DFT results

| compound | system | theory | remark | result |
|---|---|---|---|---|
| a-SiO2 surface at a coverage of 4.1 OH/nm² | band of the Si-O stretch of OH bonded to Si (mixed with the bend of OH bonded to Si; motion of the slab's own bonds; the higher in wavenumber of 2 such; one mode per cell) at the reacting site before the step O-H* + O-SiH3* → (O)2SiH2* + H2 (earlier: SiH3(NiPr2) binds at O-H and loses NiPr2 as HNiPr2), simulation cell of 1.5 nm² | PBEsol | not checked against measurements; one small patch, and a learned potential made the glass; rough, from few k-points | infrared intensity (per cell, summed over both in-plane directions) 8.3 km/mol |
| a-InGaZnO4 surface at a coverage of 6.9 OH/nm² | band of the O-H stretch of OH bonded to Hf and In (one mode per cell) at the reacting site after the step O-HfCl3* + H2O → O-HfCl2(OH)* + HCl (earlier: HfCl4 binds at O-H and loses Cl as HCl), simulation cell of 1.2 nm² | PBEsol | not checked against measurements; one small patch, and a learned potential made the glass; other bonds also changed, which the equation doesn't show; the product may have lower forms | infrared intensity (per cell, field normal to the surface) 40 km/mol |